| crystal | case | theory | remark | E$_{a}$(molecular desorption, 250 °C) in the Arrhenius rate law [eV] | lg(k$_{des}$/s⁻¹), molecular desorption, T = 150 °C | lg(k$_{des}$/s⁻¹), molecular desorption, T = 250 °C | lg(k$_{des}$/s⁻¹), molecular desorption, T = 350 °C | lg(k$_{des}$/s⁻¹), molecular desorption, T = 450 °C |
|---|---|---|---|---|---|---|---|---|
| amorphous SiO$_{2}$ surface with an OH density of 4.1 nm⁻² | B2H6 adsorbed, 1.45 nm² surface unit cell | transition-state theory on ωB97M-V//r²SCAN+rVV10 | not checked against measurements; one patch of a glass that a learned potential made; the slab has a lower form | 0.30 | 10.9 | 11.6 | 12.1 | 12.4 |